Simulation summary

An ordered monolayer of the phosphonic acid C12H11O3P (R-PO(OH)2 → RPO3H* + ½ H2, R = biphenyl-4-yl) on bare Al(111) surface (grafting density 4.15 molecules/nm², 2 per simulation cell) was studied in rev-vdW-DF2 (remark: not checked against measurements), where its work function of the uncoated surface equals 4.24 eV.